Nb2SiC [No. 194] by r²SCAN → bulk modulus 217 GPa